DFT results

DFT (r2SCAN) gives Na as a dilute alloying solute in beta-Ta2N a solution energy of Na on the Ta site of 1.97 eV, a solution energy of Na on the Ta site at saturation of 1.97 eV, a misfit volume of substitutional sodium on the tantalum sublattice of 1.1 Å^3 and a solute–vacancy binding energy of Na substituting for Ta of -0.01 eV.